We ran GGA-PBEsol on Cd₃MnS₃Se (space group P4/mmm) (remark: not the ground state; doubtful) and found that its absorption index k at 589 nm is 0.499.
We ran HSE06 on Sc₂Rh₄CdAl (space group P4/mmm) and found that its lowest zone-centre optic mode frequency (negative when imaginary) is 115.6 cm⁻¹.
When La3Au3Al4Ga2 (space group Cm) (+3.6% shear strain between [001] and [010]) is calculated with r²SCAN, the DOS near EF (about ±0.4 eV) is 0.478 states/eV per atom, the energy difference ΔE with respect to the unstrained lattice is 2.243 meV/atom and the stress in shear is 0.932 GPa.
When TiNbF6 (space group Fm-3m) is calculated with SevenNet-0 (machine-learned potential), the E_f is -2.97 eV/atom.